DFT results

B2GP-PLYP-D3(BJ)//ωB97X-D3(BJ) predicts that Cl-atom loss on electron ionization of gaseous InCl3(NH3) (products: InCl2(NH3)⁺ + Cl + 2 e⁻) (remark: not checked against measurements) has a thermochemical threshold energy at 0 K of 10.95 eV.
r²SCAN+rVV10 gives the etch step (*Si)3Si• + PF5(g) → (*Si)3SiF + PF4(g) (the dangling bond taking F from PF5) on Si(111) with a monolayer of H (one on each outermost Si atom) (lateral cell size: 1.15 nm²) a change in the cell's outward dipole (at the transition state, from the surface before the step) of -0.32 e Å, a Hirshfeld charge of the reacting Si atom (at the transition state) of 0.09 e, a Hirshfeld charge of the reacting P atom (at the transition state) of 0.55 e, a Hirshfeld charge of the reacting F atom (at the transition state) of -0.12 e and a change in the cell's outward dipole (after the step, with any gaseous product gone, from the surface before the step) of -0.12 e Å.
RPBE gives the Σ3 (112)[1-10] symmetric tilt grain boundary in fluorite CoSi2 (remark: not checked against measurements; may include another fault beside the boundary; a lower structure may exist) a work of separation of 2.79 J/m².
RPBE-D3//r²SCAN+rVV10 predicts that SiMe3(OEt) adsorbed on hydroxylated monoclinic ZrO2(-111), with 4.5 bridging OH per nm² (0.75 intact molecules per nm²) (remark: not checked against measurements; a bond of the surface opens) has an adsorption energy (negative if bound) of -0.88 eV.
HSE06 ΔSCF on r²SCAN geometries gives an O atom (neighbours Ga at 1.87 Å (which has 5 O), In at 2.06 Å (5 O), In at 2.12 Å (5 O); 2.68 Å from the defect) at an O vacancy holding two H (charge 0; as two H on metals; the missing O was bonded to 3 In and 1 Zn; nearest metals In at 1.9 Å, In at 2.5 Å, In at 2.5 Å, Zn at 2.6 Å and In at 3.6 Å) in amorphous In-Ga-Zn-O (In:Ga:Zn = 5:1:3) (remark: not checked against measurements; a learned potential made the glass) a core-level O 1s binding-energy shift (relative to its element's mean in the defect-free film) of -0.96 eV.
PBEsol ΔSCF on r²SCAN+rVV10 geometries predicts that a surface Al atom (bonded to 4 O and F, and to F of the adsorbate; 1.7 Å below the adsorbate-free surface's top heavy atom) beside intact adsorbed XeF2 on amorphous Al2O3 with 7.2 F per nm² (coverage 0.90 per nm²) (remark: its lab check passed, but had no case like this; one small patch, and a learned potential made the glass; the surface is metastable, as it has a lower form; its calibration, in a metal, may not carry over; at best metastable, as a reacted form is lower) has a core-level Al 2p3/2 binding energy (from the vacuum level of the adsorbate-free surface, calibrated to one measured line) of 81.61 eV.
HISS predicts that oxygen vacancy in amorphous indium–zinc oxide (In:Zn atomic ratio 1:5) (150-atom model no. 5) (remark: a learned potential made the glass; not checked against measurements; the highest saddle's energy is only estimated) has a long-range migration barrier from the deepest site (charge +2) of 1.61 eV.
CCSD(T)//PBE0-D3(BJ) gives the gas-phase reaction Rh(EtCp)(chd) → Rh(cyclo[CH2CHCHCHCHCH]) + cyclo[C(CH2CH3)CHCH2CHCH] (chd: 1,3-cyclohexadiene) (remark: not checked against measurements; a ground state's spin is unsure) a reaction enthalpy at 298 K of 367.8 kJ/mol.
LDA gives wurtzite ZnO with Cd on 16.7% of the cation sites (stress-free, one quasi-random Zn40Cd8O48 cell, single domain) (remark: the same calculation in r2SCAN+rVV10 missed its lab check; the gap is narrow, which makes responses unsure) a piezoelectric constant d33 of 14.9 pm/V, a piezoelectric constant d31 of -7.4 pm/V, a piezoelectric constant d15 of -16.7 pm/V and a piezoelectric constant d33,f of a clamped film (along c) of 6.54 pm/V.
r²SCAN ΔSCF on r²SCAN+rVV10 geometries gives a surface Mo atom (bonded to O, H and 10 Mo; 1.1 Å below the adsorbate-free surface's top heavy atom) beside intact adsorbed B2H6 on Mo(110), with half a layer of O in threefold hollows (2×1) (coverage 0.89 per nm²) (remark: its lab check passed, but had no case like this; at best metastable, as a reacted form is lower) a core-level Mo 3d5/2 binding energy (from the Fermi level, calibrated to one measured line) of 228.05 eV, a core-level Mo 3d5/2 binding-energy shift (relative to the substrate's own line) of 0.15 eV, an initial-state part of the Mo 3d5/2 shift (relative to the substrate's own line) of 0.30 eV and a final-state (screening) part of the Mo 3d5/2 shift (relative to the substrate's own line) of -0.15 eV.
ωB97M-V//ωB97X-D3(BJ) gives H loss from InHI2⁺ to give InI2⁺ in the gas phase (remark: not checked against measurements) a dissociation energy at 0 K of 1.02 eV.
r²SCAN+rVV10 gives a C atom (in C8H20MoN3; bonded to N and 3 C; one of 2 alike) of the adsorbed product of the step O-Mo(NtBu)2(NMe2)* + NH3 → O-Mo(NtBu)2(NH2)* + HNMe2 (earlier: Mo(NtBu)2(NMe2)2 binds at O-H and loses NMe2 as HNMe2) on α-cristobalite SiO2(101) with 4.9 single silanols per nm² (coverage 0.61 per nm²) (remark: the product may have lower forms) a bond length C-N of 1.45 Å, a bond length C-C of 1.53 Å and a height above the adsorbate-free surface's top heavy atom of 3.2 Å.
vdW-DF2 gives AlMe2Cl adsorbed on W(110), with half a layer of O in threefold hollows (2×1) (0.88 intact molecules per nm²) (remark: not checked against measurements; at best metastable, as a reacted form is lower in r2SCAN+rVV10) an adsorption energy (against half a free [AlMe2Cl]2 molecule) of -0.79 eV.
HSE06 (relaxed in HSE06) gives amorphous indium gallium zinc oxide (In:Ga:Zn = 5:1:6 in atomic ratio) with interstitial fluorine (fluoride site at q = -1, F–Zn bond lengths 1.98 and 2.02 Å, Fermi level at the CBM, referenced to ½F2) (remark: a learned potential made the glass; not checked against measurements; one site in one model) a formation energy (charge -1) of -3.11 eV.
ωB97M-V/C-PCM//B3LYP-D4 gives the aqueous cleavage of the Si-H bond of Si(SiH3)3-H (a cluster model of silicon) by OH⁻ with N(CH3)4⁺ (3 further explicit waters, etchant at 1 mol/L, its parts already together, associative path) (remark: this method missed its lab check; the change with temperature is unreliable) a log10 of the Eyring rate per bond in s⁻¹ (80 °C, 1 mol/L of preassociated etchant) of 1.2.
LAK on r²SCAN geometries gives a Ga atom (neighbours O at 1.83, 1.86 and 1.91 Å; nearest metal Ga at 3.18 Å; 2.68 Å from the defect) with the most spin in its sphere at an O vacancy holding one H (charge 0; as H on metal; the missing O was bonded to 2 Ga and 1 Zn; nearest metals Zn at 1.7 Å, Ga at 1.7 Å, Ga at 2.7 Å, Ga at 3.6 Å and In at 3.8 Å) in amorphous InGaZnO4 of low density (4.75 g/cm³) (remark: a learned potential made the glass; it may ionize in a larger cell; this form is never the stable one in HSE06) a net s spin on the atom (in its PAW sphere) of 0.097 electrons, a net p spin on the atom (in its PAW sphere) of 0.075 electrons and a net d spin on the atom (in its PAW sphere) of 0.006 electrons.
rev-vdW-DF2 predicts that SiHMe3 adsorbed on Ir(111), with a quarter layer of O in fcc hollows (2×2) (0.98 intact molecules per nm²) (remark: not checked against measurements; at best metastable, as a reacted form is lower in r2SCAN+rVV10) has an adsorption energy (negative if bound) of -1.27 eV.
HSE predicts that an O atom (bonded to 2 Si at 1.63 to 1.65 Å with an angle of 110°; 3.6 Å into the amorphous Si2N2O from the interface) in a stack of Si2N2O-on-silicon system with (001) substrate orientation (remark: one small model of the interface) has an intrinsic-atomic-orbital (IAO) charge of O (ground state) of -0.92 e.
optB88-vdW//r²SCAN+rVV10 gives the reaction [C5H9O2]* + Hf(NMe2)4 → NMe2* + [C5H9O2]Hf(NMe2)3* (Hf(NMe2)4 = tetrakis(dimethylamido)hafnium) at a full inhibitor layer of pivalic acid (bound by tBuCOOH → C5H9O2* + ½ H2; 3.8 per nm²), less one molecule per cell, on clean Ru(0001) (1.57 nm² periodic slab model) (remark: not checked against measurements; a chelated product may be lower; a product has no bond to the surface, and might desorb) a reaction energy (from the separated reactants to the adsorbed products) of -0.75 eV.
r²SCAN+rVV10 predicts that ilmenite-type PbHfO3 (stress-free, space group R-3) (remark: not checked against measurements; the ilmenite-type cell's phonons weren't tested) has a shortest lattice constant of 5.509 Å, a middle lattice constant of 5.509 Å, a longest lattice constant of 18.661 Å, a volume per formula unit of 81.74 Å³ and a largest displacement from an ideal site of 0.35 Å.
ωB97M-V/SMD//B3LYP-D4 gives the first intermediate in the aqueous cleavage of the Si-C bond of Si(OH)3-CH(SiH3)2 (a cluster model of SiC or SiCO) by acid hydrolysis with H3O⁺ (3 further explicit waters, etchant at 1 mol/L, dissociative path; at this point: with the bond whole) a Si-C Wiberg bond order (bond to the leaving group) of 0.23, an intrinsic atomic orbital charge on the central Si of 1.94 e and an intrinsic atomic orbital charge on the leaving C of -1.14 e.
ωB97M-V/SMD//B3LYP-D4 predicts that the aqueous cleavage of the B-O bond of [B(OH)F2-OSiH3]⁻ (a cluster model of borosilicate glass) by OH⁻ (3 further explicit waters, etchant at 1 mol/L, dissociative path) (remark: this method missed its lab check; continuum solvation is poor at so high a charge) has a gas-phase electronic part of the Gibbs energy barrier at 25 °C of 259.0 kJ/mol, a continuum solvation part of the Gibbs energy barrier at 25 °C of -235.4 kJ/mol, a zero-point part of the Gibbs energy barrier at 25 °C of 12.9 kJ/mol, a thermal enthalpy part of the Gibbs energy barrier at 25 °C of -2.8 kJ/mol and an entropic (-TΔS) part of the Gibbs energy barrier at 25 °C of 58.4 kJ/mol.
LAK on r²SCAN geometries predicts that an O atom (bonded to 3 Ga at 1.84 to 1.88 Å) (the higher in coupling of 2 such) in amorphous Ga-Zn-O with Ga:Zn = 5:1 (defect-free quenched configuration #1) (remark: such values missed their lab check; a learned potential made the glass) has a quadrupole coupling C_Q of ¹⁷O of 5.86 MHz.
HSE gives O vacancy with 2 added F atoms near the amorphous Al2O3/amorphous InGaZn4O7 interface (0.2 Å from interface 2 on the amorphous InGaZn4O7 side) (remark: one site in one model; shallow levels aren't counted) a stable charge across the gap of amorphous InGaZn4O7 of 0.00 e.
r²SCAN ΔSCF predicts that a P–B defect pair (P_Si–B_Ge) in zinc-blende SiGe (an ordered alloy, charge 0, atom: B with 1 P at 2.07 Å and 3 Si at 2.11 Å, part of the defect) (remark: such values missed their lab check, which had only other elements; one k-point can split like atoms by about 0.3 eV) has a core-level B 1s binding-energy shift (relative to B on Ge's site at charge -1) of 0.91 eV, an initial-state part of the B 1s shift (relative to B on Ge's site at charge -1) of 0.91 eV and a final-state (screening) part of the B 1s shift (relative to B on Ge's site at charge -1) of 0.00 eV.
PBE0-D3(BJ)//ωB97X-D3(BJ) predicts that gaseous W(O)Me2 (name: dimethyloxotungsten) (remark: a ground state's spin is unsure) has an electronic energy of the singlet relative to the triplet of 0.20 eV.
r²SCAN-D4/SMD//B3LYP-D4 with no outer waters gives the aqueous conversion of [Fe(HCO3)(OH)(H2O)4]⁺ (octahedral, sextet, ligand bound by 1 O, protonated at O) to [Fe(CO3)(H2O)4]⁺ (octahedral, sextet, ligand bound by 2 O) (balanced by liquid water; ligand, in any protonation state: carbonate) (remark: not checked against measurements) a standard Gibbs energy change at 25 °C of 9.4 kJ/mol.
harmonic transition-state theory on optB88-vdW//rev-vdW-DF2 predicts that the decomposition of SiHI* into SiH* and I* over the Mo/Si-terminated (110) facet of MoSi2 in its tetragonal phase (remark: the same calculation in rev-vdW-DF2 missed its lab check on barriers; the saddle is mainly another motion than the bond's breaking) has a log10 of the forward rate constant in s⁻¹ (200 °C) of 10.3, a log10 of the forward rate constant in s⁻¹ (300 °C) of 10.7, a log10 of the forward rate constant in s⁻¹ (400 °C) of 10.9 and a log10 of the backward rate constant in s⁻¹ (300 °C, per site at unit coverages) of 6.5.
r²SCAN-D4//PBE0-D3(BJ) predicts that the gas-phase reaction Si(CH2Ph)Cl3 → SiCl3 + CH2Ph has a bond dissociation enthalpy at 298 K of 300.1 kJ/mol.
PBEsol (partly with r²SCAN force constants) + T-matrix and Boltzmann transport gives a substitutional Zn impurity at the Ga site (Zn_Ga) in beta-Ga2O3 (orientational average, q = -1 defects at 1x10^20 cm^-3 on fourfold (tetrahedral) Ga sites, ignoring scattering from mobile carriers) (remark: the same calculation in r2SCAN missed its lab check on dopants that give free carriers; the defect's scattering is probably a little low; probably a little high, from the phonon mesh) a reduction of the lattice thermal conductivity at 300 K of 5.1 % and an added thermal resistivity at 300 K of 3.1 m K/kW.
ωB97M-V//ωB97X-D3(BJ) predicts that the gas-phase dissociation Ta(NtBu)F2⁻ → Ta(NtBu)F⁻ + F (remark: not checked against measurements) has a dissociation energy at 0 K of 6.68 eV.
HSE06 on r²SCAN geometries predicts that an In atom (bonded to 5 O at 2.04 to 2.18 Å) in amorphous In-Ga-Zn oxide (In:Ga:Zn = 10:1:1) (defect-free, quenched sample 3) (remark: such values missed their lab check, which had only other elements; a learned potential made the glass) has a quadrupole coupling C_Q of ¹¹⁵In of 250 MHz.